DFT results

compound  case  theory  remark  reactive chemisorption energy, gas-phase reference (negative = exothermic) [eV]
CF$_2$ on unterminated Si(111)-(2×2) adatom/rest-atom surface  coverage 0.65 per nm², reacted: split into CF (on Si) and F (on Si), 1 C-F bond opened  r2SCAN+rVV10  this method missed its lab check; other products may be lower  -3.92
WCl$_5$/m-HfO$_2$(001) (clean surface)  coverage 0.95 per nm², reacted: split into WCl4 (on Hf and O) and Cl (on Hf), 1 W-Cl bond opened  rev-vdW-DF2//r2SCAN+rVV10  not checked against measurements; the surface is metastable, as it has a lower form; other products may be lower  -4.07
acetylacetone (enol) adsorbed on bare β-Si3N4(10-10)  coverage 0.76 per nm², reacted: split into C5H7O2 (on Si) and H (on N), 1 O-H bond opened  r2SCAN+rVV10  not checked against measurements; other products may be lower  -5.93
HBr adsorbed on bare tetragonal SrTiO$_3$(001) with TiO$_2$ termination  coverage 0.83 per nm², reacted: split into Br (on Ti) and H (on O), 1 Br-H bond opened  r2SCAN+rVV10  not checked against measurements; the real surface's reconstruction is left out; other products may be lower  -1.97
SiHCl$_3$/Ge(100)-(2×1) with OH and H on opposite ends of each dimer and every OH on the same side of the row  coverage 0.78 per nm², reacted: split into SiOHCl3 (with OH from the surface, unbound) and H (on Ge), 1 Si-H bond opened  HSE06-D3//r2SCAN+rVV10  not checked against measurements; other products may be lower  -1.72
ZnEt2 adsorbed on bare anatase TiO2(001)  coverage 0.78 per nm², reacted: split into ZnC2H5 (on O and Ti) and C2H5 (on Ti), 1 Zn-C bond opened  HSE06-D3//r2SCAN+rVV10  not checked against measurements; the real surface's reconstruction is left out; the surface is metastable, as it has a lower form; other products may be lower  -2.51
MoF6 adsorbed on bare bixbyite Y2O3(111)  coverage 0.52 per nm², reacted: split into MoF5 (on O and Y) and F (on Y), 1 Mo-F bond opened  RPBE-D3//r2SCAN+rVV10  not checked against measurements; other products may be lower  -3.32
GaMe3 adsorbed on GaN(10-10), with one F on each top Ga and one H on each top N  coverage 1.01 per nm², reacted: split into GaC2H6F (with F from the surface, on F) and CH3 (on Ga), 1 Ga-C bond opened  HSE06-D3//r2SCAN+rVV10  not checked against measurements; other products may be lower  -1.75
HBr on the AlN(0001) surface with three F atoms per four top-layer Al  coverage 1.00 per nm², reacted: split into Br (on Al) and H (on F), 1 Br-H bond opened  ωB97M-V//r2SCAN+rVV10  not checked against measurements; the slab has an unscreened polarization field; other products may be lower  -1.18
SiMe3(NHSiMe3) adsorbed on bare TiN(111), ending in Ti  coverage 0.68 per nm², reacted: split into Si2C6H13N (on Ti) and 6 × H (on Ti), 6 C-H bonds opened  rev-vdW-DF2  the same calculation in r2SCAN+rVV10 missed its lab check; other products may be lower  -6.80
MoCl$_5$ adsorbed on a freestanding MoS$_2$ monolayer with one S vacancy per 16 top-layer S sites  coverage 0.72 per nm², reacted: split into MoCl4 (unbound) and Cl (on Mo), 1 Mo-Cl bond opened  RPBE-D3//r2SCAN+rVV10  not checked against measurements; other products may be lower  -1.25
SiH2(NHtBu)2 adsorbed on bare β-Ga2O3(010)  coverage 0.49 per nm², reacted: split into SiC4H11N (on Ga and O) and C4H11N (unbound), 1 Si-H and 1 Si-N bonds opened and 1 N-H bond formed  ωB97M-V//r2SCAN+rVV10  not checked against measurements; the surface is metastable, as it has a lower form; other products may be lower  -3.90